Simulation summary

dried amorphous SiO2, with strained, exposed Si and 1.4 free OH per nm², reaction O-H* + SiMe3(NMe2) → O-SiMe3* + HNMe2 (first ligand exchange), 1.45 nm² cell
functional: r2SCAN+rVV10
remark: one patch of a glass that a learned potential made
ΔZPE of the transition state relative to the separated reactants: 0.04 eV
ΔZPE of reaction (separated reactants → separated products): 0.05 eV

amorphous SiBCN network in which 8% of the atoms are hydrogen (simulation cell Si28B24N54C8H10), reaction B-N + NH3 → B-NH2 + H-N of one molecule with one B-N bond, at one 1.51 Å bond picked for a low product, with the attacked B bonded to 3 N, and the leaving N to 1 B and 2 Si at angles of 96° and 105° to the bond
functional: r2SCAN+rVV10
remark: the glass is a bond-switching model; other bonds change too; this glass's gap and easiest reactions may be those of defects; the search may have missed a lower form
zero-point vibrational energy (ZPVE) correction to the saddle-point energy relative to the free molecule and the gas-free glass: 0.05 eV

phosphosilicate glass with one P to eight Si (modelled as Si32P4O74), reaction P-O + HF → P-F + H-O of one molecule with one P-O bond, at one 1.58 Å bond picked for a low transition state, with the attacked P bonded to 4 O, and the leaving O to 1 P and 1 Si at an angle of 137° to the bond
functional: r2SCAN+rVV10
remark: the glass is a bond-switching model; other bonds change too; the highest of 2 saddles; the H passes by way of another atom; a higher saddle may lie on the way
zero-point vibrational energy (ZPVE) correction to the saddle-point energy relative to the free molecule and the gas-free glass: 0.08 eV

amorphous SiOCN network in which 11% of the atoms are hydrogen (simulation cell Si40O40N18C10H14), reaction Si-O + H2O → Si-OH + H-O of one molecule with one Si-O bond, at one 1.68 Å bond picked for a low transition state, with the attacked Si bonded to 2 O and 2 C, and the leaving O to 2 Si at an angle of 133° to the bond
functional: r2SCAN+rVV10
remark: the glass is a bond-switching model; the attacked bond doesn't fully break
zero-point vibrational energy (ZPVE) correction to the saddle-point energy relative to the free molecule and the gas-free glass: 0.01 eV
zero-point contribution to the energy of reaction (referenced to the isolated molecule and pristine glass): 0.11 eV